DFT results

[r2SCAN+rVV10] hexagonal Li-Mg-Sn compound LiMgSn (space group No. 194): formation energy = -0.16 eV per atom
[r²SCAN] tetragonal NbSiAs (space group No. 129): formation energy = -0.65 eV per atom
[rev-vdW-DF2] tetragonal HgZnI₄ (mercury zinc iodide) (space group No. 115): formation energy = -0.40 eV per atom
[r2SCAN+rVV10] cubic Pa-Pd-Bi compound PaPdBi (space group No. 216): formation energy = -0.41 eV per atom
[r²SCAN] Ti3Rh2In3 (space group P-62m): formation energy = -0.56 eV per atom
[r²SCAN] CuInSi2As4 (space group I-4): formation energy = -0.18 eV per atom
[PBEsol] monoclinic NaV₂S₄ (sodium vanadium sulfide) (space group No. 12): formation energy = -1.06 eV per atom
[r²SCAN] hexagonal MoH₂ (molybdenum hydride) (space group No. 186): formation energy = 0.07 eV per atom
[LDA] BeAlB2 (space group Cmcm): formation energy = -0.01 eV per atom
[r²SCAN] HfAuAl (space group Pnma): formation energy = -0.59 eV per atom
[r2SCAN+rVV10] orthorhombic TiNF (space group No. 74): formation energy = -2.40 eV per atom
[r2SCAN+rVV10] rhombohedral CsRbO (cesium rubidium oxide) (space group No. 160): formation energy = -1.13 eV per atom